formula, symmetry, case, functional, remark, work function [eV]
Sn2In6Mg(10-11) slab, P-3m1, 8.2 Å film, DFT-r2SCAN, -, 4.00
Cd4SSe3(010) slab, C2/m, 9.8 Å film, DFT-r2SCAN, -, 5.05
VNiGe, P21/m, "(001) surface, 20.1 Å film", r2SCAN+rVV10, -, 4.31
Nb2TiVO8, Cmmm, "(100) surface, 9.9 Å film", DFT-PBEsol, doubtful: the cell isn't fully relaxed, 4.57
Au4VSc(110) slab, P4/mmm, 9.7 Å film, DFT-r2SCAN, -, 4.31
ScHf2Zn9, C2/m, "(100) surface, 12.5 Å film", r2SCAN+SOC, -, 4.10
YCoGe2, Cmcm, "(100) surface, 8.2 Å film", DFT-PBEsol, -, 3.85
SnTi2(001) slab, Pnma, 4.3 Å film, DFT-r2SCAN, -, 4.04
AlNi4(001) slab, I4/m, 3.5 Å film, HISS, -, 4.76
Zn6InGa8, R-3, "(0001) surface, 9.4 Å film", HSEsol, -, 4.14
AgRu5Sc6(001) slab, Immm, 20.2 Å film, DFT-r2SCAN, -, 4.03
AlZnY2(110) slab, P4/mmm, 5.0 Å film, N12, -, 3.07
InMgCa3(001) slab, Cmcm, 10.9 Å film, HSE12s, -, 3.07
VTaHfC2(11-20) slab, R3m, 7.8 Å film, r2SCAN+D3(BJ)-ATM, -, 3.25
MgTaPt2, P4/mmm, "(110) surface, 12.1 Å film", DFT-HSE06, -, 4.48
PdFe2Ti3, -, "(110)-oriented slab, about 8 Å thick (on the ordered crystal's own axes)", MGGAC, -, 4.48
Sc2ZrO, P63/mmc, "(11-20) surface, 4.7 Å film", DFT-HSE06, -, 3.13
GaZn3Ba(100) slab, I4mm, 9.0 Å film, HSE12s, -, 3.39
Pd2La2Mg3(100) slab, C2/m, 14.4 Å film, mBEEF, -, 2.99
Al3Sc5(100) slab, I4/mmm, 10.9 Å film, DFT-PBEsol, -, 3.51
InMoHf2(110) slab, P4/mmm, 7.2 Å film, DFT-r2SCAN, -, 4.46
PdTiGe(11-20) slab, P-6m2, 6.4 Å film, DFT-r2SCAN, -, 4.37
NiSrSi(001) slab, P2_13, 9.4 Å film, DFT-PBEsol, -, 3.25
Pd2FeO6, P-31m, "ultrathin sheet, 3 layers", DFT-r2SCAN, -, 7.21
In3AuCo(11-20) slab, P3m1, 9.0 Å film, DFT-HSE06, -, 4.39
Ni2Fe3Mn2(100) slab, C2/m, 14.8 Å film, SCAN+rVV10, not the ground state; doubtful, 4.60
YbPdZn, -, "(001) film, about 8 Å thick, with Ce for the outermost Yb", DFT-PBEsol, -, 2.82
Ga2Ni2Ca, -, "(100)-oriented slab, about 8 Å thick, with Eu for the outermost Ca", DFT-PBEsol, -, 3.87
Cu3Sn, P63/mmc, "(0001) surface, 8.5 Å film", WC, doubtful, 4.59
Cu7Ag(100) slab, I4/mmm, 9.1 Å film, DFT-PBEsol, -, 4.55
AlCu4WTi2(010) slab, P2_1/m, 6.7 Å film, DFT-HSE06, -, 3.79
Cu2Sc3(110) slab, P4/mmm, 9.1 Å film, r2SCAN+D3(BJ)-ATM, -, 3.40